{"compound": "monoclinic ordered Cd0.5Zn0.5Se0.75Te0.25", "space_group": "Cm", "system": "(001) in-plane biaxial strain of -4.5%, no out-of-plane cell relaxation", "method": "SevenNet-0 (machine-learned potential)", "energy relative to the unstrained cell [meV/atom]": 37.76, "mean in-plane stress, positive in tension [GPa]": -5.269}